Simulation summary

1. HfZr5N6 (P-6m2, no. 187), neutral nitrogen vacancy (VN) (site 1 of 3), supercell size: 48 atoms: r2SCAN+D3(BJ)-ATM electronic DOS in a window of about ±0.4 eV centered on the Fermi energy 0.274 states/eV per atom
2. Fe4CoAl (P4/mmm, no. 123): HSE06 (remark: doubtful: it includes the strain energy of another functional's geometry) ΔHf -0.2 eV per atom
3. PdGeSe4, neutral Ge vacancy in a sheet, 36-atom cell: PBEsol calculated electronic gap between occupied and empty levels 0.104 eV
4. IrCu8 (I4/mmm), (100) surface, 7.6 Å film: r²SCAN electronic DOS in a window of about ±0.2 eV centered on the Fermi energy 0.433 states/eV per atom